{"compound": "ordered Hf0.5Ti0.5As0.5P0.5", "space_group": "P-6m2, No. 187", "system": "Si-on-As substitution (SiAs) (next to 6 Hf), doped with 12.5% silicon", "method": "PBEsol", "density of states within about 0.4 eV of the Fermi level [states/eV per atom]": 0.360}
{"compound": "Ge4La2RhRu3", "space_group": "P-4m2, No. 115", "system": "neutral vacant Ge site (VGe) (next to 1 Ge, 2 Rh and 2 Ru), calculated in a cell of 30 atoms", "method": "r2SCAN+SOC", "density of states within about 0.4 eV of the Fermi level [states/eV per atom]": 0.529}
{"compound": "Zr2CuSi4", "space_group": "Cmcm", "system": "Hf substituting for Zr (10-fold site), 25% Hf", "method": "r2SCAN+SOC", "density of states within about 0.4 eV of the Fermi level [states/eV per atom]": 0.258}
{"compound": "Np2Se5", "space_group": "P42/nmc, No. 137", "method": "PBEsol", "density of states within about 0.4 eV of the Fermi level [states/eV per atom]": 1.786, "spin polarisation near the Fermi level [%]": 92.12, "largest spin moment on one atom [μB]": 3.250}
{"compound": "A15 Cr3Si", "system": "Y-on-Cr substitution (YCr), 1 of 24 replaced", "method": "LDA", "density of states within about 0.4 eV of the Fermi level [states/eV per atom]": 0.704}
{"compound": "In2Mg9Sn", "space_group": "P4/mmm, No. 123", "system": "neutral N interstitial (N_{i}), calculated in a cell of 24 atoms", "method": "r2SCAN", "density of states within about 0.4 eV of the Fermi level [states/eV per atom]": 0.372}
{"compound": "L12 Fe3Ga", "space_group": "Pm-3m", "method": "PBEsol", "density of states within about 0.4 eV of the Fermi level [states/eV per atom]": 0.683, "spin polarisation near the Fermi level [%]": -13.38, "shear modulus (Hill average) [GPa]": 68.54, "Young's modulus (Hill average) [GPa]": 183.5, "elastic constant C11 [GPa]": 220.3, "elastic constant C12 [GPa]": 174.8}
{"compound": "Au4In4Bi3Sb", "space_group": "Cm", "system": "neutral In interstitial, 36-atom cell", "method": "HSE06", "density of states within about 0.4 eV of the Fermi level [states/eV per atom]": 0.361}
{"compound": "ScCoCuSn", "space_group": "F-43m", "system": "neutral Co-on-Cu antisite, 32-atom cell", "method": "PBEsol", "remark": "doubtful: the cells may differ in a second way, such as a distortion that only some of them made, so their differences needn't come from the stated change", "density of states within about 0.4 eV of the Fermi level [states/eV per atom]": 0.697}
{"compound": "Ag2BaIn2Mg", "space_group": "P-3m1, No. 164", "method": "r2SCAN+SOC", "density of states within about 0.4 eV of the Fermi level [states/eV per atom]": 0.453}
{"compound": "C2SiZr4", "space_group": "Cmcm, No. 63", "method": "r2SCAN", "density of states within about 0.4 eV of the Fermi level [states/eV per atom]": 0.455}
{"compound": "BaGa4Pd2Rh", "space_group": "R-3m, No. 166", "method": "PBEsol", "density of states within about 0.4 eV of the Fermi level [states/eV per atom]": 0.436}
{"compound": "L12 Cu3Pd", "space_group": "Pm-3m, No. 221", "system": "Ta-on-Cu substitution (TaCu), 1 of 24 replaced", "method": "HSE06", "density of states within about 0.4 eV of the Fermi level [states/eV per atom]": 0.203}
{"compound": "Pd5SiY", "space_group": "P4/mmm, No. 123", "system": "neutral vacant Pd site (VPd) (11-fold site), calculated in a cell of 28 atoms", "method": "r2SCAN-L", "density of states within about 0.4 eV of the Fermi level [states/eV per atom]": 0.195}
{"compound": "ZrNbTi6Si8", "space_group": "P2/m", "method": "r2SCAN+SOC", "density of states within about 0.4 eV of the Fermi level [states/eV per atom]": 0.553}
{"compound": "Al3VZr2", "space_group": "R-3m, No. 166", "system": "neutral Al-on-Zr antisite defect (Al_{Zr}), calculated in a cell of 24 atoms", "method": "LDA", "density of states within about 0.4 eV of the Fermi level [states/eV per atom]": 0.824}
{"compound": "Co2Ni3Cu2", "space_group": "Cm", "method": "r2SCAN", "density of states within about 0.4 eV of the Fermi level [states/eV per atom]": 0.871, "spin polarisation near the Fermi level [%]": -66.19, "largest spin moment on one atom [μB]": 2.010, "energy of mixing from Co5Cu2 and Ni5Cu2 in the C2/m structure [meV/atom]": -4.029}
{"compound": "Sr4TiCoO8", "space_group": "Cmmm", "system": "neutral O vacancy (next to 1 Co), 28-atom cell", "method": "PBEsol", "density of states within about 0.4 eV of the Fermi level [states/eV per atom]": 0.308, "spin polarisation near the Fermi level [%]": -46.09, "net spin moment of the cell [μB]": 2, "largest spin moment on one atom [μB]": 1.261}
{"compound": "AgCu2GaSc4", "space_group": "R-3m, No. 166", "system": "Pd-on-Ag substitution (PdAg), 1 of 4 replaced", "method": "optB86b-vdW", "density of states within about 0.4 eV of the Fermi level [states/eV per atom]": 0.836}
{"compound": "Cu3SbSe4", "space_group": "Pmn21, No. 31", "system": "neutral vacant Cu site (VCu) (site 2 of 2), calculated in a cell of 32 atoms", "method": "BEEF-vdW", "density of states within about 0.4 eV of the Fermi level [states/eV per atom]": 0.376}
{"compound": "Au2In3Sb", "space_group": "P-4m2, No. 115", "method": "HSE06", "density of states within about 0.4 eV of the Fermi level [states/eV per atom]": 0.306, "shear modulus (Hill average) [GPa]": 17.38, "Young's modulus (Hill average) [GPa]": 48.07, "elastic constant C11 [GPa]": 90.40, "elastic constant C12 [GPa]": 62.02, "elastic constant C13 [GPa]": 53.94}
{"compound": "Te8Ti3V", "space_group": "R-3m, No. 166", "system": "neutral vacant Ti site (Va_{Ti}), calculated in a cell of 24 atoms", "method": "r2SCAN+D3(BJ)", "density of states within about 0.4 eV of the Fermi level [states/eV per atom]": 0.460, "spin polarisation near the Fermi level [%]": 34.64, "net spin moment of the cell [μB]": 3.238, "largest spin moment on one atom [μB]": 1.866}
{"compound": "NiY2Zn", "space_group": "Fm-3m, No. 225", "method": "HSE12s", "density of states within about 0.4 eV of the Fermi level [states/eV per atom]": 0.565}
{"compound": "B2CCaPt2", "space_group": "I4/mmm, No. 139", "system": "neutral C-on-B antisite defect (CB), calculated in a cell of 30 atoms", "method": "LDA", "density of states within about 0.4 eV of the Fermi level [states/eV per atom]": 0.189}
{"compound": "InPdZr6", "space_group": "Pm-3, No. 200", "system": "Zn-on-In substitution (ZnIn), 1 of 4 replaced", "method": "PBEsol", "density of states within about 0.4 eV of the Fermi level [states/eV per atom]": 1.068}
{"compound": "Y2AgGe2", "space_group": "P4/mbm", "method": "r2SCAN", "density of states within about 0.4 eV of the Fermi level [states/eV per atom]": 0.405}
{"compound": "TiAgZnIn", "space_group": "P4mm", "method": "r2SCAN", "density of states within about 0.4 eV of the Fermi level [states/eV per atom]": 0.543}
{"compound": "AlLa2Ru2", "space_group": "C2/c, No. 15", "method": "PBEsol", "density of states within about 0.4 eV of the Fermi level [states/eV per atom]": 0.615, "shear modulus (Hill average) [GPa]": 24.78, "Young's modulus (Hill average) [GPa]": 68.30, "Poisson's ratio (Hill average)": 0.378, "longitudinal speed of sound in a polycrystal [km/s]": 4.003, "transverse speed of sound in a polycrystal [km/s]": 1.772}
{"compound": "Ba7Bi3O2", "space_group": "I4/mmm, No. 139", "system": "Sn-on-Bi substitution (SnBi) (9-fold site), 1 of 6 replaced", "method": "PBEsol", "density of states within about 0.4 eV of the Fermi level [states/eV per atom]": 0.348}
{"compound": "MoNTa", "space_group": "P4/nmm, No. 129", "system": "Li-on-Ta substitution (LiTa), 1 of 8 replaced", "method": "PBEsol", "density of states within about 0.4 eV of the Fermi level [states/eV per atom]": 0.348}
{"compound": "AgCu5", "space_group": "Cmmm, No. 65", "method": "HSE06", "density of states within about 0.4 eV of the Fermi level [states/eV per atom]": 0.236}
{"compound": "Al3Pt5", "space_group": "Pbam, No. 55", "system": "Ni-on-Al substitution (NiAl) (next to 2 Al and 10 Pt), 1 of 12 replaced", "method": "PBEsol", "remark": "doubtful: the average over energy may be far from the value at the Fermi level itself, and can even change the other way", "density of states within about 0.4 eV of the Fermi level [states/eV per atom]": 0.366}